Calculated properties

[DFT (r2SCAN)] Ho4Ni10Ga21 (#12): ρλ product along the least favorable axis = 70.1 ×10⁻¹⁶ Ω m²
[r²SCAN with spin–orbit coupling] Ba3Zn5Sc2O11 (#216): valence-band spin-orbit splitting Δ_SO = 0.009 eV, spin splitting of the valence band = 0.00 meV, spin splitting Δ_CB = 0.00 meV
[DFT (r2SCAN)] FrGaH3 (C2/m): number of electrons in occupied 4s states per Ga atom = 1.0, occupied Ga 4s band center relative to the valence band maximum = -6.18 eV, number of electrons in occupied 4p states per Ga atom = 2.3, occupied Ga 4p band center relative to the valence band maximum = -1.61 eV, number of electrons in occupied 1s states per H atom = 1.2, occupied H 1s band center relative to the valence band maximum = -2.61 eV
[r²SCAN+rVV10] KHS4 (#2): hole mass 21° off the bc-plane normal = 3.0 m_e, hole effective mass at 15° from [01−1] = 11 m_e, effective mass of holes at 21° to the b-axis = 13 m_e